Simulation summary

Crystal & Case & Functional & Remark & Result \\
\hline
N in place of one Ti atom 1.0 Å below the Si-terminated C54-TiSi2(111) surface & axes a < b < c, N relaxes off the site & rev-vdW-DF2 & the clean surface is partly reconstructed & vertical position of N above the clean surface's outermost atoms -0.04 Å; displacement Δr of N from its nominal lattice site 2.16 Å; shortest N–Si distance 1.72 Å; shortest N–Ti distance 2.05 Å; Bader net atomic charge Q(N) -1.97 e; largest shift in a host atom's position 0.44 Å \\
interstitial N in the subsurface of Ni/Si-terminated NiSi(111) & axes b < a < c, the most weakly bound atom of an adsorbed layer of 10.4 N atoms/nm² (8 per cell), with the others left on the surface, most stable site up to 2.15 Å deep & rev-vdW-DF2 & a whole plane shifted sideways, so it may depend on the slab's size; metastable, as a structure with a displaced host atom lies lower & vertical position of N above the clean surface's outermost atoms -1.25 Å; shortest N–Si distance 1.78 Å; shortest N–Ni distance 1.92 Å; r(N···N) to the closest other N in the layer 2.63 Å; Bader net atomic charge Q(N) -1.77 e \\